At the r2SCAN+rVV10 level, a neutral Sc atom on Ga's site in clean (11-20)-oriented GaN surface (1.14 nm² cell) shows a mean bond distance from Sc in the top atomic layer to neighbouring host atoms of 2.03 Å, a mean Sc–host bond length d_avg at a site in the second atomic layer of 2.06 Å, an avg. Sc-host bond length (Sc in atomic layer 3) of 2.07 Å, a mean Sc–host nearest-neighbor distance in the fourth atomic layer of 2.05 Å and a mean length of the Sc atom's bonds to the host in the fifth atomic layer of 2.06 Å.